First-principles data

Calculations on H loss from SiHCl3* to give SiCl3* and H* on the Si-terminated (112) facet of tetragonal-phase WSi2 already carrying 6.4 Br adatoms per nm² (1.24 nm² surface supercell) with rev-vdW-DF2 (remark: this method missed its lab check on clean surfaces' barriers; the surface itself rearranges; the layer has a lower arrangement that the search missed; the barrier may be too high, as the path starts above the reactants' lowest state; the layer rearranges into a higher form than its reference, and a lower one may exist) yield an activation barrier relative to the adsorbed reactant of 1.59 eV.